{"formula": "aqueous conversion of [Bi(NH3)2(OH)(H2O)3]²⁺ (roughly octahedral, singlet) to [Bi(NH3)2(OH)(H2O)]²⁺ (seesaw, singlet)", "case": "balanced by liquid water", "xc": "LC-ωPBE-D3(BJ)/SMD//B3LYP-D4 with no outer waters", "remark": "not checked against measurements", "Gibbs energy change under standard-state conditions at 25 °C [kJ/mol]": -3.1}
{"formula": "the reaction Ti(CH3CH(CH3)O)3* → Ti(CH3CH(CH3)O)2* + CH3CH(CH3)O* on Si-terminated C49-TiSi2(021) (axes a < c < b)", "xc": "harmonic transition-state theory on optB88-vdW//rev-vdW-DF2", "remark": "the same calculation in rev-vdW-DF2 missed its lab check on barriers; the surface itself rearranges", "log10 of the reverse rate coefficient in s⁻¹ per surface site at 300 °C, for unit coverages of the reacting species": 4.3}
{"formula": "TaSi2", "sg": "P6222", "case": "dissolved Ge, rich limits set by the pure elements or spontaneous vacancies, ignoring other compounds", "xc": "r2SCAN", "remark": "not checked against measurements", "activation energy for interstitial diffusion at equilibrium under Ta-rich conditions, referenced to the most stable site [eV]": 5.81, "activation energy for interstitial diffusion at equilibrium under Si-rich conditions, referenced to the most stable site [eV]": 5.12}
{"formula": "MgO (magnesium oxide)", "sg": "Fm-3m", "case": "in shear on (001) along [110], other stresses relaxed", "xc": "PBEsol", "shear force per unit deformed area at 1.4% shear strain [GPa]": 2.04, "shear force per unit deformed area at 3.5% shear strain [GPa]": 5.08, "shear force per unit deformed area at 7% shear strain [GPa]": 9.94, "shear force per unit deformed area at 10.5% shear strain [GPa]": 14.4, "shear force per unit deformed area at 14% shear strain [GPa]": 18.1, "shear force per unit deformed area at 17.5% shear strain [GPa]": 21.0}
{"formula": "Ni2Si(100) (δ phase, Ni termination) with Ge on one top-plane Ni site", "case": "axes b < a < c", "xc": "rev-vdW-DF2", "remark": "this method missed its lab check on pure metals", "energy of segregation from the corresponding site 4.4 Å deep to this site (negative if favorable) [eV]": -2.52}
{"formula": "a 4-layer stack of InSe in AbbA BccB AbbA BccB stacking", "case": "sites lettered from the bottom, anions in capitals, doped by two symmetric gates, carriers at 300 K, atoms held fixed", "xc": "r²SCAN+rVV10", "remark": "not checked against measurements", "fraction of holes in layer 1 from the bottom at p = 3×10¹³ cm⁻²": 0.20, "fraction of holes in layer 2 from the bottom at p = 3×10¹³ cm⁻²": 0.30, "fraction of holes in layer 3 from the bottom at p = 3×10¹³ cm⁻²": 0.30, "fraction of holes in layer 4 from the bottom at p = 3×10¹³ cm⁻²": 0.20, "fraction of holes in layer 1 from the bottom at p = 1×10¹³ cm⁻²": 0.16, "fraction of holes in layer 2 from the bottom at p = 1×10¹³ cm⁻²": 0.33}
{"formula": "interstitial H near the interface of amorphous Hf0.5Zr0.5O2 on amorphous SiO2", "case": "4.5 Å into the amorphous Hf0.5Zr0.5O2 from interface 1, bonded to 1 O at charge +2, bonded to 1 Hf + 1 Zr at charge -2", "xc": "HSE06", "remark": "one site in one model; shallow levels aren't counted; its depth differs with its charge", "preferred charge state for a Fermi level at the valence band top of amorphous Hf0.5Zr0.5O2 [e]": 2, "stable charge state with the Fermi level at the conduction band minimum of a-Hf0.5Zr0.5O2 [e]": -2}
{"formula": "dried a-SiO2 with strained, exposed Si sites and 1.4 free OH/nm²", "case": "reaction Mo(CO)6 → MoC6O6* (in which the surface's Si-O bond parts), 1.45 nm² cell, gas at 10 Pa", "xc": "transition-state theory on HSE06-D3(BJ)//r²SCAN+rVV10", "remark": "r2SCAN+rVV10 missed its lab check on sticking probabilities; one patch of a glass that a learned potential made; the slab has a lower form; with estimated vibrations", "decadic logarithm of the rate coefficient in s⁻¹ for reaction out of the adsorbed state at 250 °C": -1.4}
{"formula": "Si(111), with one Cl on each top Si atom", "case": "etch step (*Si)3SiCl + HF(g) → (*Si)3SiF + HCl(g) (HF replacing Cl), 1.15 nm² cell", "xc": "rev-vdW-DF2//r²SCAN+rVV10", "remark": "not checked against measurements", "reactant adsorption energy (negative if bound) [eV]": -0.14, "reaction energy ΔE_r (free reactants → free products) [eV]": -0.11, "energy of the adsorbed products relative to the separated reactants [eV]": -0.31, "desorption energy E_des of the volatile product [eV]": 0.20}
{"formula": "BaPtSb (barium platinum antimonide)", "sg": "P-6m2", "case": "r2SCAN structure", "xc": "r²SCAN with spin–orbit coupling + Boltzmann transport with a constant mean free path", "remark": "not checked against measurements; without dispersion, so weakly bound layers or chains may lie too far apart", "transverse ordinary magnetoresistance Δρ/ρ_0 (three-axis mean, B × mean free path = 100 T·nm) [%]": 0.24, "transverse ordinary magnetoresistance Δρ/ρ_0 (three-axis mean, B × mean free path = 1000 T·nm) [%]": 9.6, "longitudinal orbital MR (three-axis average, field × mean free path = 100 T nm) [%]": 0.064, "longitudinal orbital MR (three-axis average, field × mean free path = 1000 T nm) [%]": 1.9}
{"formula": "clean Co(0001)", "case": "Mo atom (in F5Mo; bonded to 5 F, and to Co of the surface) of reacted MoF6 (split into F5Mo (on Co) and F (on Co)), coverage 1.19 per nm²", "xc": "r²SCAN on r²SCAN+rVV10 geometries", "remark": "other products may be lower", "Q_Bader of Mo (ground state) [e]": 2.18, "final-state partial charge on Mo from Bader analysis, including the charge of the core hole [e]": 1.85, "m_spin at the Mo site (ground state) [μ_B]": -1.18, "local spin moment m_s(Mo) with the core hole present [μ_B]": -1.85, "ΔN_Bader of the adsorbate (core-hole state minus ground state, overestimates charge transfer)": 1.19}
{"formula": "Ruddlesden-Popper Ca3Zr2O7", "case": "stress-free, space group Cmc21, the ideal Ruddlesden-Popper cell's axes a ≤ b, single domain at 0 K and fixed strain", "xc": "LDA", "remark": "not checked against measurements", "effective dielectric constant along the b axis over a ±1 MV/cm field range": 24.5, "polarisation response to a 1 MV/cm field along b, in the less polarisable sense [μC/cm²]": 2.06, "charged energy density for a b-axis field of 1 MV/cm with the dielectrically stiffer polarity [J/cm³]": 1.03, "field-induced polarization at 1 MV/cm along b in the softer sense [μC/cm²]": 2.10, "charged energy density for a b-axis field of 1 MV/cm with the dielectrically softer polarity [J/cm³]": 1.05}
{"formula": "free-standing (011) slab of monoclinic (P21/c) ZrO2 with 6 cation layers", "case": "bare", "xc": "HSE06 on r²SCAN+rVV10 geometries", "remark": "not checked against measurements; the k-mesh can miss a band edge", "mean ionization potential (IP) of the top and bottom surfaces [eV]": 6.97, "E_ea averaged over the two sides [eV]": 1.69, "theoretical band gap (counting any surface states) [eV]": 5.3}
{"formula": "Ni(cyclo[CCHCHCHCH])Cp adsorbed on Si-terminated NiSi2(111)", "xc": "RPBE//rev-vdW-DF2", "remark": "the same calculation in rev-vdW-DF2 missed its lab check", "formation energy relative to Ni(s), CH4(g) and H2(g) [eV]": 13.57}
{"formula": "Al-Zr compound Al3Zr", "sg": "Pm-3m", "case": "Zr antisite on the Al site", "xc": "LAK + defect scattering theory", "remark": "not checked against measurements", "residual resistivity increase per at.% of defects, dilute limit [μΩ cm per at.%]": 18.2}
{"formula": "clean Cu(111)", "case": "reaction Si(nPr)Cl3 → SiC3H7Cl2* + Cl* (Si(nPr)Cl3 = trichloro(propyl)silane), 0.88 nm² cell, gas at 10 Pa", "xc": "transition-state theory on optB88-vdW//r²SCAN+rVV10", "remark": "r2SCAN+rVV10 missed its lab check on sticking probabilities; with estimated vibrations", "decadic logarithm of the rate coefficient in s⁻¹ for reaction out of the adsorbed state at 250 °C": 2.7}
{"formula": "wurtzite GaN alloyed with Sc at 50% of the cation sites", "case": "stress-free, one quasi-random Ga24Sc24N48 cell, single domain", "xc": "r2SCAN", "remark": "not checked against measurements", "piezoelectric coefficient e33 [C/m2]": 2.53, "piezoelectric coefficient e31 [C/m2]": -0.57, "piezoelectric coefficient e15 [C/m2]": -0.17, "e31,f [C/m2]": -2.62}
{"formula": "bare a-InGaZnO4 surface", "case": "Si atom (bonded to H and 3 C) of intact adsorbed SiHMe3, coverage 0.86 per nm²", "xc": "r²SCAN ΔSCF on r²SCAN+rVV10 geometries", "remark": "its lab check passed, but had no case like this; one small patch, and a learned potential made the glass; at best metastable, as a reacted form is lower", "Si 2p3/2 core-electron binding energy (CEBE) from the adsorbate-free substrate's vacuum level on a scale anchored to one measured line [eV]": 106.62}
{"formula": "Mg in place of one Ti atom 4.2 Å below the Al-terminated γ-TiAl(110) surface", "case": "indices of the four-atom cell", "xc": "BEEF-vdW on rescaled rev-vdW-DF2 geometries", "remark": "the same calculation in rev-vdW-DF2 missed its lab check on pure metals", "substitution energy E_sub (Mg on the Ti site, elemental solid reference states) [eV]": 0.84}
{"formula": "Pca2₁ Hf0.5Zr0.5O2 with 6.25% Al on cation sites, compensated by vacancies on 1.56% of O sites", "case": "clamped to the polar phase's (001) plane at +2% biaxial strain, in its own lowest orientation, one quasi-random Hf15Zr15Al2O63 cell", "xc": "LDA", "remark": "not checked against measurements", "smallest pseudocubic lattice constant [Å]": 4.914, "intermediate pseudocubic lattice constant [Å]": 5.077, "pseudocubic long-axis length [Å]": 5.282}
{"formula": "α-phase Al2O3(0001) surface after hydroxylation, with an areal density of bridging OH of 15.3 nm⁻²", "case": "reaction O-H* + (O)2AlMe* → (O)3Al* + CH4 (later ligand exchange; following O-H* + AlMe3 → O-AlMe2* + CH4 and then O-H* + O-AlMe2* → (O)2AlMe* + CH4; the grafted Al is bonded to one Al, two O and one OH of the surface), 1.37 nm² cell", "xc": "r²SCAN+rVV10", "product-state bond length of the newly formed Al–O bond [Å]": 1.69}
{"formula": "a-InGaZnO (In:Ga:Zn = 2:1:2)", "case": "interstitial H (charge 0; with a neutral H atom or a hole on O)", "xc": "LAK on r²SCAN geometries", "remark": "not checked against measurements; a learned potential made the glass; such forms are almost never the stable ones; most sites ionize in HSE06", "site-averaged root-mean-square width of the overall ESR hyperfine envelope from In, Ga and H nuclei (6 sites) [mT]": 17.3, "minimum standard deviation of the full EPR spectrum due to In, Ga and H hyperfine coupling among 6 sites [mT]": 15.0, "largest overall EPR linewidth (standard deviation) from In, Ga and H hyperfine interactions across 6 sites [mT]": 20.8, "1σ variation in the total rms hyperfine broadening of the ESR spectrum by In, Ga and H nuclei over 6 sites [mT]": 2.1}
{"formula": "Mo(110), with half a layer of O in threefold hollows (2×1)", "case": "Cl atom (bonded to 3 Mo of the surface) of reacted SiH2Cl2 (split into ClH2Si (on O) and Cl (on Mo)), coverage 0.89 per nm²", "xc": "r²SCAN ΔSCF on r²SCAN+rVV10 geometries", "remark": "its lab check passed, but had no case like this; other products may be lower", "Cl 2p3/2 BE (vs. E_F, one-point calibration to experiment) [eV]": 199.08}
{"formula": "Co(CH3)Cl* → CoCl* + CH3* on Al/Co-terminated CoAl(110)", "xc": "r²SCAN+rVV10//rev-vdW-DF2", "remark": "this method puts whole depositions too far uphill; the energy of spin polarization is rev-vdW-DF2's; the program warned about an electronic state; the slab's lower magnetic state isn't used", "Δ_rE for separately adsorbed species [eV]": -0.40}